DFT results

Crystal	Space group	Method	Remark	ΔH_f [eV/atom]
NbSn3S7Se	P3m1	r2SCAN+rVV10	-	-0.71
SrCaSn3O8	Cm	DFT (LDA)	doubtful: it includes the strain energy of another functional's geometry	-2.52
Zr2VC3	P-3m1	DFT-PBEsol	-	-0.71
WMoTeSe3	Pm	r2SCAN+SOC	doubtful: it includes the strain energy of another functional's geometry	-0.53
Bi3SbIn4O12	Pm	DFT-PBEsol	-	-1.41
Ba2LaAsO6	Fm-3m	DFT (r2SCAN)	-	-2.82
Cd2ZnSe3	Cc	DFT (r2SCAN)	-	-0.78
Mo3Ni2	C2/m	SevenNet-l3i5 (machine-learned potential)	-	-0.01
Ba2SrCa	Cmmm	AM05	-	0.00
YTiHfIr2	I-4m2	r2SCAN+D3(BJ)-ATM	-	-0.87
Be2Zn3Se5	R3m	DFT-PBEsol	-	-0.68
Cu2ZnGeSe2Te2	Fmm2	DFT-PBEsol	-	-0.22
Ti3RuCN3	Pmm2	DFT (r2SCAN)	-	-1.23
ScAsS4	P-1	r2SCAN+D3(BJ)	-	-0.98
GaAlB2As4	Amm2	MACE-MPA-0+D3(BJ) (machine-learned potential)	-	0.00
Hf2GaN	P63/mmc	RPA@r2SCAN	-	-1.13
HfV2SiC4	P3m1	DFT (r2SCAN)	-	-0.09
CaMgPtGe2	I-4m2	PET-OMat-S (machine-learned potential)	-	-0.63
Mo4ZrN4	I4/m	DFT (r2SCAN)	-	-0.58
Al5Si	Cmmm	hybrid DFT (HSE06)	doubtful: it includes the strain energy of another functional's geometry	0.10
Ge2NiF6	P-3	DFT (LDA)	-	-2.01
R-phase bismuth ferrite	-	vdW-DF-cx	doubtful: it includes the strain energy of another functional's geometry	-1.38
NbV4Ge	Cmmm	PET-MAD-S 1.6 (machine-learned potential)	-	-0.16
AlY4Ga3	P4/mmm	DFT-PBEsol	-	-0.58